Calculated properties

Task: estimate the PBE0-D3(BJ) result for the gas-phase reaction SiMe3(NEt2) → SiMe2(NEt2) + Me.
Answer: Si-C distance to the leaving ligand in the reactant 1.878 Å, total Wiberg-Mayer bond order to the leaving ligand 0.84, relaxed force constant of the bond that breaks 275 N/m, Bader charge on the leaving ligand in the reactant -0.72 e and electronic dissociation energy to unrelaxed fragments 416 kJ/mol

Task: estimate the PBE0-D3(BJ) result for the gas-phase reaction SiPhF3 → SiF3 + Ph.
Answer: Si-C distance to the leaving ligand in the reactant 1.828 Å, total Wiberg-Mayer bond order to the leaving ligand 0.84, relaxed force constant of the bond that breaks 343 N/m, Bader charge on the leaving ligand in the reactant -0.67 e and electronic dissociation energy to unrelaxed fragments 464 kJ/mol

Q: What does PBE0-D3(BJ) give for the gas-phase reaction Si(nBu)(OMe)3 → Si(OMe)3 + nBu?
A: The Si-C distance to the leaving ligand in the reactant is 1.853 Å, the total Wiberg-Mayer bond order to the leaving ligand is 0.81, the relaxed force constant of the bond that breaks is 303 N/m, the Bader charge on the leaving ligand in the reactant is -0.69 e and the electronic dissociation energy to unrelaxed fragments is 429 kJ/mol.

Q: What does PBE0-D3(BJ) give for the gas-phase reaction Si(iPr)F3 → SiF3 + iPr?
A: The Si-C distance to the leaving ligand in the reactant is 1.842 Å, the total Wiberg-Mayer bond order to the leaving ligand is 0.83, the relaxed force constant of the bond that breaks is 311 N/m, the Bader charge on the leaving ligand in the reactant is -0.64 e and the electronic dissociation energy to unrelaxed fragments is 423 kJ/mol.

Q: What does PBE0-D3(BJ) give for the gas-phase reaction SiMe3Et → SiMe2Et + Me?
A: The Si-C distance to the leaving ligand in the reactant is 1.876 Å, the total Wiberg-Mayer bond order to the leaving ligand is 0.89, the relaxed force constant of the bond that breaks is 281 N/m, the Bader charge on the leaving ligand in the reactant is -0.71 e and the electronic dissociation energy to unrelaxed fragments is 424 kJ/mol.

Task: estimate the PBE0-D3(BJ) result for the gas-phase reaction SiMe3(NMe2) → SiMe2(NMe2) + Me.
Answer: Si-C distance to the leaving ligand in the reactant 1.878 Å, total Wiberg-Mayer bond order to the leaving ligand 0.84, relaxed force constant of the bond that breaks 275 N/m, Bader charge on the leaving ligand in the reactant -0.72 e and electronic dissociation energy to unrelaxed fragments 415 kJ/mol

Q: What does PBE0-D3(BJ) give for the gas-phase reaction SiPh(OMe)3 → Si(OMe)3 + Ph?
A: The Si-C distance to the leaving ligand in the reactant is 1.852 Å, the total Wiberg-Mayer bond order to the leaving ligand is 0.80, the relaxed force constant of the bond that breaks is 316 N/m, the Bader charge on the leaving ligand in the reactant is -0.71 e and the electronic dissociation energy to unrelaxed fragments is 458 kJ/mol.

Task: estimate the PBE0-D3(BJ) result for the gas-phase reaction SiEtF3 → SiF3 + Et.
Answer: Si-C distance to the leaving ligand in the reactant 1.834 Å, total Wiberg-Mayer bond order to the leaving ligand 0.85, relaxed force constant of the bond that breaks 323 N/m, Bader charge on the leaving ligand in the reactant -0.65 e and electronic dissociation energy to unrelaxed fragments 441 kJ/mol